Calculated properties

formula  symmetry  case  method  remark  result
tantalum hemicarbide  P-3m1  Ga impurity, element-rich limits at μi = μi(pure element) or where a vacancy formation energy reaches zero, other compounds neglected  r2SCAN  this method missed its lab check  equilibrium Ea for Ta-vacancy-assisted diffusion from the ground-state site, Ta-rich 8.35 eV; equilibrium activation energy Q for diffusion via Ta vacancies in the C-rich limit, measured from its lowest-energy site 7.26 eV
tantalum nitride  P-62m  Zr impurity, element-rich limits at μi = μi(pure element) or where a vacancy formation energy reaches zero, other compounds neglected  r2SCAN  this method missed its lab check; may not be converged with the cell's size; this route is in doubt  equilibrium Ea for Ta-vacancy-assisted diffusion from the ground-state site, Ta-rich 6.56 eV; equilibrium activation energy Q for diffusion via Ta vacancies in the N-rich limit, measured from its lowest-energy site 3.86 eV